DFT results

Task: estimate the ωB97M-V//r2SCAN+rVV10 result for the reaction Hf* + F* + HBr(g) → HfBr* + HF(g) at a top Hf atom (originally bonded to already come out onto the surface, 6.3 Å from its site, and has 6 F) on fluorinated monoclinic HfO2(-111), with 18.3 F per nm² (in a rebuilt form of the surface, 1.31 nm² cell) (remark: not checked against measurements; the surface has many rebuilt forms, and lower ones may exist; the surface is metastable, as it has a lower form).
Answer: ligand uptake energy (negative = exothermic) -0.03 eV

Task: estimate the HSE06-D3(BJ)//r2SCAN+rVV10 result for the reaction Mg* + F* + HCl(g) → MgCl* + HF(g) at a top Mg atom (originally bonded to 5 F) on (110) MgF₂ surface (1.58 nm² slab cell) (remark: not checked against measurements; a state may be metastable).
Answer: ligand uptake energy (negative = exothermic) 0.72 eV

Task: estimate the RPBE//r2SCAN+rVV10 result for the reaction Ga(CH3)* + F* + Al(CH3)3(g) → Ga(CH3)2* + AlF(CH3)2(g) at a top Ga atom (originally bonded to 5 F) on amorphous GaF₃ (1.39 nm² slab cell) (remark: not checked against measurements; a state may be metastable; one site of one small amorphous model).
Answer: ligand uptake energy (negative = exothermic) -0.10 eV

Q: What does RPBE//r2SCAN+rVV10 give for the reaction Al* + F* + SiH4(g) → AlH* + SiH3F(g) at a top Al atom (originally bonded to 4 F and 2 O) on amorphous AlOF (rebuilt surface geometry, in-plane cell area 1.39 nm²) (remark: not checked against measurements; one site of one small amorphous model)?
A: The ligand uptake energy (negative = exothermic) is 0.74 eV.

Q: What does rev-vdW-DF2//r2SCAN+rVV10 give for the reaction La(py)* + pyridine(g) → La(py)2* (py = pyridine) at a top La atom (originally bonded to 9 F) on LaF3(0001) (1.33 nm² cell) (remark: not checked against measurements; a state may be metastable)?
A: The ligand uptake energy (negative = exothermic) is 0.08 eV.

Q: What does rev-vdW-DF2//r2SCAN+rVV10 give for the reaction AlCl* + F* + SiCl4(g) → AlCl2* + SiFCl3(g) at a top Al atom (originally bonded to 5 F) on α-AlF₃ (112̄0) (1.39 nm² slab cell) (remark: not checked against measurements; a state may be metastable)?
A: The ligand uptake energy (negative = exothermic) is 0.29 eV.

Q: What does rev-vdW-DF2//r2SCAN+rVV10 give for the reaction Ni* + H(Me2amd)(g) → Ni(Me2amd)* + H* (on O) (Me2amd = N,N'-dimethylacetamidinate) at a top Ni atom (originally bonded to 5 O) on clean NiO(100) slab (1.38 nm² slab cell) (remark: not checked against measurements)?
A: The ligand uptake energy (negative = exothermic) is -1.21 eV.

Q: What does rev-vdW-DF2//r2SCAN+rVV10 give for the reaction Sr* + F* + H(Me2amd)(g) → Sr(Me2amd)* + HF(g) (Me2amd = N,N'-dimethylacetamidinate) at a top Sr atom (originally bonded to 7 F) on (111) SrF₂ surface (1.29 nm² slab cell) (remark: not checked against measurements)?
A: The ligand uptake energy (negative = exothermic) is 1.43 eV.

Q: What does ωB97M-V//r2SCAN+rVV10 give for the reaction Zr* + F* + HBr(g) → ZrBr* + HF(g) at a top Zr atom (originally bonded to 6 F) on (100) crystal plane of beta-phase ZrF₄, as a surface (1.54 nm² slab cell) (remark: not checked against measurements)?
A: The ligand uptake energy (negative = exothermic) is 0.28 eV.

Q: What does HSE06-D3(BJ)//r2SCAN+rVV10 give for the reaction Zr* + iPrOH(g) → Zr(OiPr)* + H* (on O) at a top Zr atom (originally bonded to 6 O) on bare monoclinic ZrO2(-111) (1.33 nm² cell) (remark: not checked against measurements)?
A: The ligand uptake energy (negative = exothermic) is -1.84 eV.

Q: What does RPBE//r2SCAN+rVV10 give for the reaction Y* + F* + SiH4(g) → YH* + SiH3F(g) at a top Y atom (originally bonded to 8 F) on (010) YF₃ surface (1.66 nm² slab cell) (remark: not checked against measurements)?
A: The ligand uptake energy (negative = exothermic) is 1.21 eV.

Q: What does RPBE//r2SCAN+rVV10 give for the reaction Hf* + F* + CH3OH(g) → Hf(OCH3)* + HF(g) at a top Hf atom (originally bonded to 6 F) on (100) HfF₄ surface (1.52 nm² slab cell) (remark: not checked against measurements)?
A: The ligand uptake energy (negative = exothermic) is 0.15 eV.

Q: What does HSE06-D3(BJ)//r2SCAN+rVV10 give for the reaction Zn(hfac)* + F* + Hhfac(g) → Zn(hfac)2* + HF(g) at the added Zn atom (originally bonded to 5 F) on ZnF₂(110) carrying one additional ZnF₂ formula unit (1.65 nm² slab cell) (remark: not checked against measurements)?
A: The ligand uptake energy (negative = exothermic) is -0.33 eV.

Task: estimate the r2SCAN+rVV10 result for the reaction Al* + F* + HBr(g) → AlBr* + HF(g) at a top Al atom (originally bonded to 3 O and 3 F) on fluorinated α-Al2O3(0001), with 15.3 F per nm² (1.37 nm² cell) (remark: not checked against measurements).
Answer: ligand uptake energy (negative = exothermic) 1.44 eV

Q: What does r2SCAN+rVV10 give for the reaction Si* + F* + H2(g) → SiH* + HF(g) at a top Si atom (originally bonded to 3 O and 1 F) on non-crystalline SiO₂ with 4.1 F atoms per square nanometre (1.45 nm² slab cell) (remark: not checked against measurements; one patch of a glass that a learned potential made)?
A: The ligand uptake energy (negative = exothermic) is 1.46 eV.

Task: estimate the ωB97M-V//r2SCAN+rVV10 result for the reaction Mg(NH3)* + NH3(g) → Mg(NH3)2* at a top Mg atom (originally bonded to 5 Cl) on (101̄4) MgCl₂ surface (1.56 nm² slab cell) (remark: not checked against measurements; a state may be metastable).
Answer: ligand uptake energy (negative = exothermic) -0.71 eV

Q: What does r2SCAN+rVV10 give for the reaction Co* + Cl* + HBr(g) → CoBr* + HCl(g) at a top Co atom (originally bonded to 5 Cl) on (101̄4) CoCl₂ surface (1.49 nm² slab cell) (remark: not checked against measurements)?
A: The ligand uptake energy (negative = exothermic) is -0.13 eV.

Task: estimate the ωB97M-V//r2SCAN+rVV10 result for the reaction HfCl* + F* + SiCl4(g) → HfCl2* + SiFCl3(g) at the added Hf atom (originally bonded to 6 F) on HfF4(100) with one added HfF4 unit (1.52 nm² cell) (remark: not checked against measurements).
Answer: ligand uptake energy (negative = exothermic) -0.29 eV

Task: estimate the HSE06-D3(BJ)//r2SCAN+rVV10 result for the reaction Ni* + Cl* + iPrOH(g) → Ni(OiPr)* + HCl(g) at a top Ni atom (originally bonded to 5 Cl) on (101̄4) NiCl₂ surface (1.44 nm² slab cell) (remark: not checked against measurements).
Answer: ligand uptake energy (negative = exothermic) 0.64 eV

Task: estimate the ωB97M-V//r2SCAN+rVV10 result for the reaction Ga* + F* + HBr(g) → GaBr* + HF(g) at a top Ga atom (originally bonded to 3 F and 2 O) on fluorinated β-Ga₂O₃(010) with 11.6 F/nm² (1.37 nm² slab cell) (remark: not checked against measurements; the surface is metastable, as it has a lower form).
Answer: ligand uptake energy (negative = exothermic) -0.58 eV

Q: What does rev-vdW-DF2//r2SCAN+rVV10 give for the reaction Zr(acac)* + F* + Hacac(g) → Zr(acac)2* + HF(g) at a top Zr atom (originally bonded to already come out onto the surface, 6.4 Å from its site, and has 6 F) on fluorine-terminated m-ZrO₂(1̄11) with a F surface density of 18.0 nm⁻² (rebuilt surface geometry, in-plane cell area 1.33 nm²) (remark: not checked against measurements; crowded by its periodic images; includes a rearrangement of the surface; the surface has many rebuilt forms, and lower ones may exist; the surface is metastable, as it has a lower form)?
A: The ligand uptake energy (negative = exothermic) is -0.52 eV.

Q: What does RPBE//r2SCAN+rVV10 give for the reaction Ti(OCH3)2* + CH3OH(g) → Ti(OCH3)3* + H* (on O) at a top Ti atom (originally bonded to 5 O) on adsorbate-free anatase TiO₂(101) (1.55 nm² slab cell) (remark: not checked against measurements; a state may be metastable; the last uptake includes an O atom's return to its site)?
A: The ligand uptake energy (negative = exothermic) is -0.19 eV.

Task: estimate the r2SCAN+rVV10 result for the reaction In(NMe2)2* + F* + Ga(NMe2)3(g) → In(NMe2)3* + GaF(NMe2)2(g) at a top In atom (originally bonded to 6 F) on (011̄2) InF₃ surface (1.17 nm² slab cell) (remark: not checked against measurements; a state may be metastable).
Answer: ligand uptake energy (negative = exothermic) 0.24 eV

Q: What does RPBE//r2SCAN+rVV10 give for the reaction Mo(hfac)2* + Hhfac(g) → Mo(hfac)3* + 0.5 H2(g) at the added Mo atom (originally bonded to 4 Mo) on Mo(110) with an adatom (1.75 nm² slab cell) (remark: not checked against measurements; a state may be metastable; crowded by its periodic images)?
A: The ligand uptake energy (negative = exothermic) is -0.02 eV.